| crystal | space group | system | method | remark | E$_{form}$ [eV] |
|---|---|---|---|---|---|
| RuRhPtAl$_3$ | Amm2 | neutral antisite Rh on the Pt sublattice (Rh$_\text{Pt}$), 24-atom cell, from the pure elements | DFT (r2SCAN) | - | -0.21 |
| Ni6In2N | P4/mmm | neutral H interstitial, 36-atom cell, from the pure elements | PET-MAD-S 1.6 (machine-learned potential) | - | -0.31 |
| NpAl3 | Pm-3m | neutral Al vacancy, 32-atom cell, Al-rich | DFT (PBEsol) | not the ground state | 2.22 |
| InCu$_3$O$_2$ | Ibam | neutral antisite Cu on the In sublattice (Cu$_\text{In}$), 36-atom cell, from the pure elements | DFT (PBEsol) | - | 0.61 |
| Sc$_2$Pt$_4$ZnSi$_3$ | P$\bar{4}$m2 | neutral antisite Si on the Pt sublattice (Si$_\text{Pt}$) (site 2 of 3), 30-atom cell, from the pure elements | DFT (PBEsol) | - | 1.45 |
| ZrTi$_3$N$_2$ | Amm2 | neutral Ti vacancy (V$_\text{Ti}$) (site 2 of 2), 24-atom cell, from the pure elements | AM05 | doubtful: it includes the strain energy of another functional's geometry | 4.32 |
| Zr$_2$N$_2$O | C2/m | neutral Zr vacancy (V$_\text{Zr}$) (6-fold site), 30-atom cell, from the pure elements | DFT (PBEsol) | doubtful | 12.01 |
| Hf$_3$ZrS$_7$Se | Pm | neutral S vacancy (V$_\text{S}$) (site 4 of 7), 24-atom cell, from the pure elements | DFT (LDA) | doubtful: it includes the strain energy of another functional's geometry | 4.29 |
| NaBi2TaO6 | R3 | neutral O vacancy (2-fold site), 40-atom cell, from the pure elements | hybrid DFT (HSE06) | doubtful: it includes the strain energy of another functional's geometry | 4.84 |
| Pb$_3$SnS$_4$ | P$\bar{1}$ | neutral antisite Pb on the Sn sublattice (Pb$_\text{Sn}$), 32-atom cell, from the pure elements | DFT (PBEsol) | - | -0.19 |
| SrIn$_6$Ga$_2$ | P4/mmm | neutral C at an interstitial site (C$_\text{i}$), 36-atom cell, from the pure elements | SG4 | doubtful: it includes the strain energy of another functional's geometry | 2.92 |
| UNi$_4$Zn | F$\bar{4}$3m | neutral Ni vacancy (V$_\text{Ni}$), 24-atom cell, from the pure elements | MS1 | doubtful: it includes the strain energy of another functional's geometry | 1.55 |
| MgSc$_3$Pd$_{12}$ | P4/mmm | neutral Pd vacancy (V$_\text{Pd}$) (site 3 of 5), 32-atom cell, from the pure elements | DFT (PBEsol) | - | 1.90 |
| YSc$_4$InN$_6$ | P3m1 | neutral Sc vacancy (V$_\text{Sc}$) (site 1 of 4), 36-atom cell, from the pure elements | DFT (PBEsol) | - | 9.49 |
| Mg3Zr | P63/mmc | neutral Zr vacancy, 24-atom cell, Zr-rich | DFT (r2SCAN) | - | 1.07 |
| NbWGeSi$_3$ | P4mm | neutral antisite W on the Nb sublattice (W$_\text{Nb}$), 24-atom cell, from the pure elements | DFT (r2SCAN) | - | 0.68 |
| MgMnBi2S4Cl2 | C2/m | neutral H interstitial, 30-atom cell, from the pure elements | DFT (PBEsol) | not the ground state | 1.06 |
| Pb7S2Se2Te3 | C2/m | neutral Te-on-Se antisite, 42-atom cell, from the pure elements | revTPSS | doubtful: it includes the strain energy of another functional's geometry | 0.42 |
| MgTi2C | P63/mmc | neutral Ti vacancy, 32-atom cell, from the pure elements | TM | doubtful: it includes the strain energy of another functional's geometry | 4.54 |
| Cd2Hg3S3Se2 | Imm2 | neutral Se vacancy (site 1 of 2), 30-atom cell, from the pure elements | rev-vdW-DF2 | doubtful: it includes the strain energy of another functional's geometry | 1.52 |
| La$_3$InSn$_3$ | P$\bar{1}$ | neutral La vacancy (V$_\text{La}$) (7-fold site), 28-atom cell, from the pure elements | DFT (LDA) | doubtful: it includes the strain energy of another functional's geometry | 3.16 |
| Ba$_8$Pt$_2$Pd$_3$ | C2/m | neutral Pd vacancy (V$_\text{Pd}$) (site 1 of 2), 26-atom cell, from the pure elements | hybrid DFT (HSE06) | doubtful: it includes the strain energy of another functional's geometry | 0.81 |
| GaAl4N5 | Cm | neutral N vacancy (site 2 of 5), 50-atom cell, from the pure elements | r2SCAN+D3(BJ) | doubtful: it includes the strain energy of another functional's geometry | 5.26 |
| Ca$_2$MnBr$_6$ | - | neutral Ca vacancy (V$_\text{Ca}$) in a sheet, 27-atom cell, from the pure elements | DFT (LDA) | doubtful: it includes the strain energy of another functional's geometry | 6.59 |
| CoNi3Ge4 | Pm | neutral Ge vacancy (site 3 of 4), 32-atom cell, from the pure elements | DFT (LDA) | doubtful: it includes the strain energy of another functional's geometry | 3.10 |
| MgYPd2 | P4/mmm | neutral Mg vacancy, 32-atom cell, from the pure elements | OFR2 | doubtful: it includes the strain energy of another functional's geometry | 2.05 |
| Zr$_2$Pt$_3$S$_5$Se$_5$ | P3m1 | neutral Se self-interstitial (Se$_\text{i}$), 45-atom cell, from the pure elements | HSE06+D3(BJ) | doubtful: it includes the strain energy of another functional's geometry | 1.23 |
| V$_2$CdBr$_6$ | - | neutral antisite vanadium on the Br sublattice (next to 3 V) in a sheet, 27-atom cell, from the pure elements | MACE-MPA-0 (machine-learned potential) | not the ground state | 5.18 |
| Si$_2$C | P2/m | neutral C vacancy (V$_\text{C}$) (next to 1 C), 24-atom cell, Si-rich | LAK | doubtful: it includes the strain energy of another functional's geometry | 3.72 |
| Cd$_4$Zn$_2$S$_5$Te | Cm | neutral antisite Te on the Cd sublattice (Te$_\text{Cd}$) (site 3 of 4), 24-atom cell, from the pure elements | BLYP | doubtful: it includes the strain energy of another functional's geometry | 3.35 |
| Hf$_4$GaN$_2$ | P2$_1$/m | neutral Hf vacancy (V$_\text{Hf}$) (3-fold site), 28-atom cell, from the pure elements | r2SCAN+D3(BJ) | doubtful: it includes the strain energy of another functional's geometry | 2.41 |
| Ca2RhZn3 | R-3m | neutral Rh-on-Ca antisite, 24-atom cell, from the pure elements | DFT (LDA) | doubtful: it includes the strain energy of another functional's geometry | 0.83 |